Computed values

* interstitial H near the a-SiO2/a-InGaZnO4 interface (model 2), distance to interface 1 = 0.2 Å, in a-InGaZnO4, CN(O) = 1 at q = +1, CN(In) = 1 and CN(Zn) = 1 at q = -1: DFT-HSE06 (remark: one site in one model) total spin magnetic moment (q = -1) 0.00 μB, shortest bond distance from the H atom, to a neighbouring In, charge state -1 1.763 Å, intrinsic atomic orbital charge, H atom, q = -1 -0.32 e
* hydrogen at an interstitial site near the interface of nitrided SiO2 with the polar basal faces of 4H-SiC, depth 1.1 Å in a-SiO2 from interface 1, Si-face 4H-SiC(0001)/nitrided SiO2, binds to 1 C in charge state +2 and to 1 Si in charge state -1: DFT-HSE06 (remark: one site in one model) total spin magnetic moment (q = -1) 0.00 μB, shortest bond distance from the H atom, to a neighbouring Si, charge state -1 1.48 Å, intrinsic atomic orbital charge, H atom, q = -1 -0.11 e
* interstitial H near the interface of SiO2 on Si(110), 7.5 Å into the Si from interface 2, bonded to 2 Si at charge +1, bonded to 1 Si at charge -1: DFT-HSE06 (remark: one site in one model) total spin magnetic moment (q = -1) 0.00 μB, shortest bond distance from the H atom, to a neighbouring Si, charge state -1 1.697 Å, intrinsic atomic orbital charge, H atom, q = -1 -0.24 e